{"formula": "ZrAl3 (110)", "sg": "#139", "case": "outer planes as cut: Al4/Al2Zr2/Al4/Al2Zr2 at depths of 0.0/1.4/2.8/4.3 Å, axes: 4.0 × 4.0 × 17.3 Å", "xc": "RPBE//rev-vdW-DF2", "remark": "not checked against measurements", "work function φ [eV]": 4.00, "measured": "ZrAl3 (phase not stated): work function = 3.31 eV (1400 K, approximate)"}
{"formula": "parallel-stacked bilayer WS2 in AbA BcB registry", "case": "out-of-plane pressure of 1 GPa, stacking labeled bottom to top, anions in uppercase", "xc": "r2SCAN+rVV10", "remark": "not checked against measurements", "absolute Γ-point VBM position (referenced to the vacuum above) [eV]": -5.487, "layer 1 character of the valence-band maximum (bottom layer = 1) [%]": 46, "layer 2 character of the valence-band maximum (bottom layer = 1) [%]": 54, "energy of the conduction band bottom at K with the top-side vacuum level set to zero [eV]": -4.067, "contribution of layer 1 from the bottom to the conduction band minimum [%]": 100, "contribution of layer 2 from the bottom to the conduction band minimum [%]": 0.00}